Calculated properties

Q: What does HSE06+D3 give for rhombohedral ordered Cd0.8Zn0.2Se in R3m, rhombohedral?
A: The calculated least direct gap is 1.63 eV, the calculated band gap with spin-orbit coupling is 1.49 eV, the density is 5.68 g/cm³ and the energy above competing phases is 16 meV/atom.